{"compound": "CdZn(SeCN)4", "space_group": "I-4", "method": "r²SCAN", "ρ_calc [g/cc]": 3.21, "E_hull (compound itself excluded from the hull) [meV per atom]": 346, "cohesive energy per atom [eV/atom]": 4.34, "measured": "density = 3.338 g/cm³ (tetragonal, single crystal, X-ray density)"}
{"compound": "BaRu₂O₇", "space_group": "C2", "method": "r2SCAN+rVV10", "ρ_calc [g/cc]": 4.86, "E_hull (compound itself excluded from the hull) [meV per atom]": 187, "cohesive energy per atom [eV/atom]": 4.90}
{"compound": "Nd₂Hf₂O₇ pyrochlore", "method": "r²SCAN", "ρ_calc [g/cc]": 8.28, "E_hull (compound itself excluded from the hull) [meV per atom]": -65, "measured": "density = 8.38 g/cm³"}
{"compound": "KGd₄O₂N₃", "space_group": "P6₃/mmc", "method": "r²SCAN", "ρ_calc [g/cc]": 7.75, "E_hull (compound itself excluded from the hull) [meV per atom]": 3, "cohesive energy per atom [eV/atom]": 5.93}